## Cu3LaSr2O6 (P4/mmm, #123)
DFT (r2SCAN) results
electron density of states mass: 2.0 m_e
effective density of conduction states at 300 K: 6.9e+19 per cm³
distance to the next conduction band of its spin: 0.00 eV
hole mass: 5.2 m_e
hole density of states mass: 12 m_e
effective density of valence states at 300 K: 1.1e+21 per cm³

## ReCuF6 (P-1, #2)
DFT (r2SCAN) results
electron density of states mass: 7.3 m_e
effective density of conduction states at 300 K: 4.9e+20 per cm³
distance to the next conduction band of its spin: 1.68 eV
hole mass: 9.9 m_e
hole density of states mass: 13 m_e
effective density of valence states at 300 K: 1.1e+21 per cm³